Compound, Case, Method, Remark, "Doping reaction energy (reactant: rock-salt SrO, by-product: monoclinic ZrO2) [eV per Sr]"
"free-standing ZrO2 slab (parent phase: polar orthorhombic Pca21, orientation: (111), cation layers: 6)", "c-polarized, +P face with 1 extra OH⁻ and −P face with 1 extra H⁺, doped 1 Sr for Zr with 1 O vacancy per 46 Å² cell, dopants at the +P surface", one-shot HSE06 on r²SCAN+rVV10 orbitals and geometries, not checked against measurements; includes a lasting rearrangement of the host, -1.905